First-principles data

Task: estimate the B3LYP-D4/C-PCM result for the second intermediate in the aqueous cleavage of the Ge-Ge bond of Ge(OH)-Ge at a corner of a ten-atom cage cut from germanium and capped with H, as on a (111) face (a cluster model of germanium) by HF2⁻ (3 further explicit waters, etchant at 1 mol/L, associative path; at this point: with the bond broken and a new group on the center).
Answer: Ge-Ge distance (bond to the leaving group) 3.881 Å, Ge-F distance (new bond) 1.847 Å and angle between the new bond and the bond to the leaving group 172 degrees

Task: estimate the RPBE//rev-vdW-DF2 result for adsorbed TaBr5 on Si-terminated TaSi2(10-12) carrying 6.5 pre-adsorbed Br per nm² (1.53 nm² cell) (remark: the same calculation in rev-vdW-DF2 missed its lab check on clean surfaces).
Answer: adsorption energy (negative if bound) 0.42 eV

Task: estimate the PBEsol result for a rutile cell of 12 TiO2 formula units with 1 Ti replaced with Sr and 1 O atom removed (lowest arrangement found, stress-free, space group P1, the ideal rutile cell's axes a ≤ b) (remark: the same calculation in PBEsol on the r2SCAN+rVV10 structure missed its lab check; the rutile cell is probably only metastable; the rutile cell is partly reconstructed; the rutile cell can't hold a distortion that may lower it).
Answer: optical permittivity along a 6.14, optical permittivity along b 6.26 and optical permittivity along c 6.60

Q: What does rev-vdW-DF2 give for an ordered monolayer of the thiol C10H5F17S (R-SH → RS* + ½ H2, R = 1H,1H,2H,2H-perfluorodecyl) on bare θ-TaN(0001), ending in Ta (3.84 molecules per nm², 2 per cell)?
A: The number of gauche bonds in the tails is 1 per cell, the mean number of bonds to the surface is 3 per molecule and the mean bond length from the molecule's S to the surface's Ta is 2.54 Å.

Task: estimate the r2SCAN result for an In atom (bonded to 5 O; to 6 O without the defect; 2.52 Å from the defect) at an O vacancy (charge +2; the missing O was bonded to 3 In and 1 Zn; nearest metals Zn at 2.1 Å, In at 2.4 Å, In at 2.5 Å, In at 2.6 Å and In at 3.1 Å) in amorphous oxide of In and Zn in the atomic ratio 5:1 (remark: not checked against measurements; a learned potential made the glass; without the cell's charged background, about 0.2 eV higher per unit of positive charge; with the core hole its sign may differ).
Answer: initial-state In 1s binding-energy shift (relative to its element's mean in the defect-free film) 0.00 eV and initial-state In 1s binding-energy shift (relative to the same atom without the defect) 0.36 eV

Q: What does HSE06-D3//r2SCAN+rVV10 give for EtSH adsorbed on α-quartz SiO2(10-10) with 7.6 vicinal silanols per nm² (coverage 0.76 per nm², intact) (remark: the same calculation in r2SCAN+rVV10 missed its lab check)?
A: The adsorption energy (negative if bound) is -0.53 eV.

Task: estimate the r2SCAN on HSE06 geometries result for interstitial Mn in zinc-blende SiGe in F-43m (an ordered alloy, charge +1, spin 2, about C3v symmetry, nucleus: Ge with 4 Si at 2.40 Å, 4.8 Å from the atom with the most spin).
Answer: net spin on the atom (in its Voronoi cell) -0.001 electrons

Task: estimate the PBE0-D3(BJ) on r2SCAN+rVV10 geometries result for the reaction Ge-Ge + CH3OH → Ge-OCH3 + H-Ge of one molecule with one Ge-Ge bond in amorphous GeSe (at one 2.47 Å bond picked as typical, with the attacked Ge bonded to 2 Se and 2 Ge, and the leaving Ge to 2 Se and 2 Ge at angles of 91°, 102° and 151° to the bond) (remark: the same calculation in r2SCAN+rVV10 missed its lab check on reaction energies; a learned potential made the glass; other bonds change too).
Answer: reaction energy (from the free gas and the empty glass, negative if favourable) 1.61 eV

Task: estimate the DD-PBE0 on r2SCAN geometries result for an extra Ru atom in amorphous SiBCN with 8% H (mean over cells' lowest sites) (remark: not checked against measurements; the glass is a bond-switching model; the guest binds to a flaw of the glass in some cells; charge or spin leaves the guest in some cells).
Answer: transition level above valence band (+2/+1) 1.74 eV

Q: What does rev-vdW-DF2//r2SCAN+rVV10 give for the ligand transfer F* + SiBr(CH3)3 → Br* + SiF(CH3)3, which hands Br to a top Ga atom (originally bonded to 3 F and 2 O) on fluorinated β-Ga2O3(010), θ(F) = 11.6 nm⁻² (1.37 nm² cell) (remark: r2SCAN+rVV10 missed its lab check on barriers; a more strongly bound state lies off this path; the ligand ends on another atom; the surface is metastable, as it has a lower form)?
A: The overall barrier (largest rise from any state to a later one, desorption included) is 0.47 eV.

Q: What does r2SCAN+rVV10 on r2SCAN geometries give for cleavage through a sheet of Cr on Ir sites in the (111) plane of Ir in Fm-3m (3.91 Cr per nm² or 1 per 4 primitive cells of the plane, neutral cell, cut between atomic planes 2.22 Å apart) (remark: not checked against measurements; r2SCAN probably overstates the clean faces' magnetism)?
A: The change in the rigid work of separation per Cr atom (from the pure crystal's) is 0.29 eV, the peak traction (in rigid separation, estimated at r2SCAN's peak opening) is 44.9 GPa and the relative change in the peak traction (from the pure crystal's, estimated at r2SCAN's peak opening) is -0.4 %.

Task: estimate the LAK on r2SCAN geometries result for ZnO:Y (P6₃mc) with [Y] = 5.9×10²⁰ cm⁻³ (1.39% of Zn sites) (periodic array of neutral dopants, at the undoped r2SCAN lattice, no spin-orbit coupling) (remark: the same calculation in HSE06 missed its lab check).
Answer: optical effective mass along c (undoped host with as many electrons in rigid bands) 0.389 m_e and optical effective mass perpendicular to c (undoped host with as many electrons in rigid bands) 0.403 m_e

Task: estimate the r2SCAN result for a Zn atom (bonded to 4 O; 2.79 Å from the defect) at an O vacancy holding one H (charge -1; as H on metal; the missing O was bonded to 3 In and 1 Ga; nearest metals Ga at 1.6 Å, In at 1.8 Å, In at 2.3 Å, In at 2.7 Å and In at 3.4 Å) in a-InGaZnO (In:Ga:Zn = 3:1:1) (remark: such values missed their lab check; a learned potential made the glass; metals trap two of the electrons, and in HSE06 such forms are almost never as stable as charge +1).
Answer: quadrupole coupling C_Q of ⁶⁷Zn -29.7 MHz and field-gradient asymmetry η 0.38

Q: What does LAK on r2SCAN geometries give for an O atom (bonded to 3 In and 1 Zn; 3.80 Å from the defect) at an O vacancy holding one H (charge +1; as H on metal; the missing O was bonded to 4 Zn; nearest metals Zn at 1.8 Å, Zn at 1.8 Å, Zn at 2.0 Å, Zn at 2.4 Å and Zn at 3.1 Å) in amorphous oxide of In and Zn in the atomic ratio 1:2 (remark: such values missed their lab check; a learned potential made the glass)?
A: The quadrupole coupling C_Q of ¹⁷O is 2.62 MHz.

Q: What does r2SCAN+rVV10 on rev-vdW-DF2 geometries give for an ordered monolayer of the thiol C6HF5S (R-SH → RS* + H*, R = pentafluorophenyl, H* on a surface anion) on bare (001)-oriented monoclinic WO3 surface (1.84 molecules per nm², 1 per cell) (remark: this kind of calculation missed its lab check; such changes were mostly too negative; protons moved, so the layer isn't quite the equation's product)?
A: The change in work function on coating (the step in the vacuum level, with no band bending) is -0.42 eV.

Task: estimate the ωB97M-V/SMD//B3LYP-D4 result for the reaction in which HCl cleaves the Ti–N bond of TiF3-NH2, a model fragment of an oxidised titanium nitride surface, in an aqueous medium (3 further explicit waters, etchant at 1 mol/L, its parts already together, a path on which the metal first binds the new group) (remark: this method missed its lab check; includes the metal's uptake of water; the metal may hold too few waters).
Answer: Gibbs energy of the reactant complex relative to the separated reactants (25 °C) -109.8 kJ/mol, Gibbs energy of the first transition state relative to the separated reactants (Ti-Cl forms and H transfer, 25 °C) -57.5 kJ/mol, Gibbs energy of the intermediate relative to the separated reactants (with the bond whole and a new group other than water on the metal, 25 °C) -112.2 kJ/mol, Gibbs energy of the second transition state relative to the separated reactants (Ti-N breaks, 25 °C) -47.7 kJ/mol and Gibbs energy of the product complex relative to the separated reactants (25 °C) -132.6 kJ/mol

Q: What does RPBE//rev-vdW-DF2 give for C2H5 adsorbed on Mo(110) precovered with 2.3 (Cp) per nm² (1.75 nm² cell) (remark: the same calculation in rev-vdW-DF2 missed its lab check on clean surfaces; the clean surface's cell may differ in width)?
A: The change in adsorption energy from the clean surface (positive if weaker) is 0.42 eV.

Task: estimate the r2SCAN+rVV10 result for the reaction O(surface) + 2 HCl(g) → 2 Cl(surface) + H2O(g) on α-Al2O3(1-102) (initially bare) after replacement of 0.8 O/nm² with 2 Cl per O (1.22 nm² cell) (remark: not checked against measurements).
Answer: mean reaction energy (from zero up to this coverage) -1.14 eV

Q: What does r2SCAN give for an interstitial H atom neighboring a missing Si atom in 4H-SiC (on the hexagonal site of Si, net spin 2 μB at charge -1 and 1 μB at charge -2, in a metastable form at charge -2) (remark: the spin is unsure; such energies were too low in their lab check)?
A: The vertical emission energy if radiative (electron capture at charge -1) is 0.37 eV, the vertical photoionization energy (electron release from charge -2) is 0.97 eV, the vertical emission energy if radiative (hole capture at charge -2) is 1.64 eV and the vertical photoionization energy (hole release from charge -1) is 2.24 eV.

Task: estimate the r2SCAN+rVV10 on rescaled r2SCAN geometries result for diffusion of interstitial S in W in Pm-3n (remark: not checked against measurements).
Answer: migration barrier for diffusion in three dimensions (without zero-point energy) 0.88 eV and migration barrier for diffusion in three dimensions (with zero-point energy from r2SCAN) 0.85 eV

Q: What does r2SCAN give for an O atom (bonded to 1 Ga and 2 Zn; to 1 Ga and 3 Zn without the defect; 3.89 Å from the defect) at interstitial H (charge +1; as a hydroxyl; nearest metals Zn at 2.4 Å, In at 2.5 Å, Zn at 2.5 Å, In at 2.6 Å and Zn at 2.7 Å) in a-InGaZnO (In:Ga:Zn = 1:1:4) (remark: not checked against measurements; a learned potential made the glass; includes a lasting rearrangement of the glass; without the cell's charged background, about 0.2 eV higher per unit of positive charge; with the core hole its sign may differ)?
A: The initial-state O 1s binding-energy shift (relative to its element's mean in the defect-free film) is -0.15 eV and the initial-state O 1s binding-energy shift (relative to the same atom without the defect) is -0.08 eV.

Q: What does HSE06 on r2SCAN geometries give for an O atom (bonded to 3 Ga; 3.71 Å from the defect) at an O vacancy holding one H (charge -1; as H on metal; the missing O was bonded to 1 In, 2 Ga and 1 Zn; nearest metals Zn at 2.1 Å, In at 2.2 Å, Ga at 2.2 Å, Ga at 2.8 Å and Zn at 3.1 Å) in a-InGaZnO (In:Ga:Zn = 1:4:1) (remark: such values missed their lab check; a learned potential made the glass; it may ionize in a larger cell; metals trap two of the electrons, and in HSE06 such forms are almost never as stable as charge +1)?
A: The quadrupole coupling C_Q of ¹⁷O is 2.57 MHz.

Q: What does one-shot HSE06 on r2SCAN+rVV10 orbitals and geometries give for a freestanding rutile-type SnO2 (P42/mnm) nanosheet with (110) faces and a thickness of 4 cation layers (2×1 cell, with 1 × (3 O replaced by 2 N) on each face per 43 Å² cell) (remark: this method missed its lab check; the k-mesh can miss a band edge)?
A: The ionisation energy (from the bulk band edge, mean of both faces) is 8.66 eV.

Q: What does r2SCAN on HSE06 geometries give for W on Hf's site next to a vacancy of O in HfZrO4 in Pc (polar orthorhombic phase, Hf and Zr in alternate (001) planes, charge -1, spin 1/2, on the O site with 1 Hf and 2 Zr at a mean 2.11 Å, about C1 symmetry, nucleus: Zr with 6 O at 2.15 to 2.40 Å and 1 W at 2.81 Å, 2.81 Å from the atom with the most spin) (remark: not checked against measurements; this charge is never the stable one; the ground state is unsure)?
A: The quadrupole coupling eQVzz/h of ⁹¹Zr is -49.1 MHz.

Task: estimate the harmonic transition-state theory on r2SCAN+rVV10//rev-vdW-DF2 result for the reaction C2H2* → 2 CH* on Sc/Si-terminated ScSi(010) (axes c < a < b) (remark: the same calculation in rev-vdW-DF2 missed its lab check on barriers).
Answer: log10 of the forward rate constant in s⁻¹ (200 °C) 0.2, log10 of the forward rate constant in s⁻¹ (300 °C) 2.6, log10 of the forward rate constant in s⁻¹ (400 °C) 4.3, log10 of the backward rate constant in s⁻¹ (300 °C, per site at unit coverages) 2.2 and log10 of the reaction probability per collision from the gas (300 °C) 0.0

Task: estimate the binary-encounter-Bethe (BEB) theory on Hartree-Fock orbitals with an ωB97M-V threshold result for gaseous Pt(CO)3(PMe3) (name: tricarbonyl(trimethylphosphine)platinum) (remark: not checked against measurements).
Answer: peak total electron-impact ionization cross section 24.9 Å² and electron energy at the peak of the ionization cross section 82 eV

Task: estimate the HSE06 result for C on O's site with added H near the interface of amorphous HfO2 on amorphous InGa3Zn2O8 (1.9 Å into the amorphous InGa3Zn2O8 from interface 1) (remark: one site in one model; the passivant doesn't stay bonded at the defect; its depth differs with its charge).
Answer: net spin moment (charge state +5) 0.00 μB

Q: What does HSE06 ΔSCF on r2SCAN+rVV10 geometries give for a Ta atom (in Cl3Ta; bonded to 3 Cl, and to 3 O of the surface) of the adsorbed product of the step O-H* + O-TaCl4* → (O)2TaCl3* + HCl (earlier: TaCl5 binds at O-H and loses Cl as HCl) on OH-terminated amorphous Ta2O5 (4.7 OH nm⁻²) (coverage 0.79 per nm²) (remark: its lab check passed, but had no case like this; one small patch, and a learned potential made the glass; the surface is metastable, as it has a lower form; its calibration, in a metal, may not carry over; the product may have lower forms; less sure for a transition metal in a compound)?
A: The core-level Ta 4f7/2 binding energy (from the vacuum level of the adsorbate-free surface, calibrated to one measured line) is 30.70 eV.

Q: What does r2SCAN+rVV10 give for Mg/Rh(110) (single adatom) (remark: this method missed its lab check on metal adatoms; the slab's magnetism may be an artefact)?
A: The adsorption energy from the free atom (negative if bound) is -3.191 eV.

Q: What does r2SCAN on HSE06 geometries give for Nb on Hf's site next to S on O's site in monoclinic HfO2 in P21/c (charge 0, spin 1/2, on the O site with 3 Hf at a mean 2.08 Å, about C1 symmetry, nucleus: Hf with 6 O at 2.04 to 2.34 Å and 1 S at 2.38 Å, 4.41 Å from the atom with the most spin)?
A: The net spin on the atom (in its Voronoi cell) is 0.011 electrons.

Task: estimate the HISS result for interstitial O near the interface of Al2O3 on GaN(0001) (5.1 Å into the amorphous Al2O3 from interface 2, the N face, (000-1), of GaN against Al2O3, bonded to 2 Al + 1 O at charge 0, bonded to 3 Al at charge -2) (remark: one site in one model; the same calculation in HSE06 missed its lab check).
Answer: transition level above valence band of GaN (0/-2) 1.58 eV

Task: estimate the r2SCAN on HSE06 geometries result for a missing In atom neighboring a substitutional Si impurity at the In site in InP (charge -1, spin 1/2, about C1 symmetry, nucleus: P with 3 In at 2.51 to 2.53 Å, 3.95 Å from the atom with the most spin) (remark: the isotropic part lacks core polarization).
Answer: isotropic ³¹P hyperfine coupling a 83.4 MHz and axial ³¹P hyperfine coupling b (A∥ = a + 2b) 10.7 MHz